When Sc₃ZrZn₄ (space group P4/mmm) is calculated with DFT-r2SCAN, the ⟨ε2^inter⟩ (800–2500 nm) is 18.

When C₇H₇NO₂S (space group P2₁/c) is calculated with r2SCAN+rVV10, the m*h (5° off [101]) is 5.5 m₀ and the m*h (5° off [101̄]) is 32 m₀.

When La4Ir2F (space group Fd-3m) is calculated with DFT-r2SCAN, the average Bader volume of La is 29.4 Å³, the average Bader volume of Ir is 34.3 Å³ and the average Bader volume of F is 16.2 Å³.

We ran DFT-r2SCAN on Hf₃Ru₄Sn (space group Pmmm) (remark: metallic, and in good metals electrons carry most of the heat) and found that its B/G ratio is 1.88, its longitudinal sound velocity vL is 5.24 km/s, its transverse sound velocity is 2.93 km/s, its average elastic wave velocity vm is 3.26 km/s, its Debye temp. is 379 K and its theoretical minimum κL is 0.94 W/(m·K).